Calculated properties

formula  system  functional  remark  lowest single-hop barrier, charge +2, vacancy moving [eV]
low-density amorphous InGaZnO₄ (4.75 g/cm³) with an O vacancy  mean over sites  HSE06 (relaxed in HSE06)  a learned potential made the glass; not checked against measurements  0.75